Computed values

[HSE06] Co4HfNbSi4 in Cmmm, no. 65: longitudinal sound speed in the polycrystalline material = 7.012 km s⁻¹, polycrystalline transverse sound velocity = 4.058 km s⁻¹, Debye characteristic temperature from elastic data = 575.2 K
[PET-OMAD-S (machine-learned potential)] CuAgZnGeS4 in I-4, +3.38% shear strain between [110] and [001]: strain energy = 2.631 meV per atom, σ_shear = 1.271 GPa